HSE run on CoZr2Si2 (C2/m, no. 12) finished: density of states within about 0.2 eV of the Fermi level = 0.461 states/eV per atom
GGA-PBEsol run on NiVTi (I4mm, no. 107) finished: density of states within about 0.2 eV of the Fermi level = 1.087 states/eV per atom, mean Fermi velocity = 2.345 10⁵ m/s, shear modulus (Hill average) = 45.40 GPa, Young's modulus (Hill average) = 125.2 GPa, elastic constant C11 = 235.5 GPa, elastic constant C12 = 99.67 GPa
GGA-PBEsol run on CaCo2O6 (P-31m) finished: density of states within about 0.2 eV of the Fermi level = 0.550 states/eV per atom, spin polarisation near the Fermi level = -93.83 %, shear modulus (Hill average) = 52.61 GPa, Young's modulus (Hill average) = 137.7 GPa, elastic constant C11 = 244.3 GPa, elastic constant C12 = 116.4 GPa
GGA-PBEsol run on TiSTe (P-6m2, no. 187) finished: density of states within about 0.2 eV of the Fermi level = 0.807 states/eV per atom, spin polarisation near the Fermi level = 19.95 %, largest spin moment on one atom = 0.130 μB
AM05 run on W2V (P-3m1, no. 164) finished: density of states within about 0.2 eV of the Fermi level = 0.516 states/eV per atom, mean Fermi velocity = 6.123 10⁵ m/s
r²SCAN run on Pd2CaAs2 (I4/mmm, no. 139) finished: density of states within about 0.2 eV of the Fermi level = 0.363 states/eV per atom
r²SCAN run on Cd3Co2Ni (P4/mmm, no. 123), in the unit cell of NiCo2Al3 finished: density of states within about 0.2 eV of the Fermi level = 0.570 states/eV per atom, spin polarisation near the Fermi level = -30.28 %, largest spin moment on one atom = 1.096 μB
r²SCAN run on Sn4BN3 (Pm-3m, no. 221) finished: density of states within about 0.2 eV of the Fermi level = 0.193 states/eV per atom
HSE run on Al2IrMo3Ta2 (P4mm, no. 99) finished: density of states within about 0.2 eV of the Fermi level = 0.496 states/eV per atom
GGA-PBEsol run on Sc2SnTe (R3m) finished: density of states within about 0.2 eV of the Fermi level = 0.545 states/eV per atom, mean Fermi velocity = 3.167 10⁵ m/s, shear modulus (Hill average) = 20.14 GPa, Young's modulus (Hill average) = 54.53 GPa, elastic constant C11 = 75.07 GPa, elastic constant C12 = 45.77 GPa
GGA-PBEsol run on Zn4MoTa (F-43m, no. 216), in the unit cell of ZrMoZn4 finished: density of states within about 0.2 eV of the Fermi level = 0.446 states/eV per atom, Drude plasma energy (mean over directions) = 3.292 eV, resistivity times mean free path, ρλ (mean over directions) = 16.93 10⁻¹⁶ Ω m²
GGA-PBEsol run on InZn3Ba (I4mm, no. 107) finished: density of states within about 0.2 eV of the Fermi level = 0.618 states/eV per atom, shear modulus (Hill average) = 17.24 GPa, Young's modulus (Hill average) = 46.27 GPa, elastic constant C11 = 90.74 GPa, elastic constant C12 = 13.44 GPa, elastic constant C13 = 43.17 GPa
HSE run on ZnIr7 (Fm-3m, no. 225) (remark: doubtful) finished: density of states within about 0.2 eV of the Fermi level = 0.532 states/eV per atom
r²SCAN run on ZnAgPt2 (P4/mmm, no. 123), external pressure of 6 GPa finished: density of states within about 0.2 eV of the Fermi level = 0.295 states/eV per atom
GGA-PBEsol run on Zn2Cu2SrBa (P-3m1, no. 164) (remark: doubtful) finished: density of states within about 0.2 eV of the Fermi level = 0.602 states/eV per atom
HISS run on RuCa4 (Pm-3m, no. 221) finished: density of states within about 0.2 eV of the Fermi level = 0.501 states/eV per atom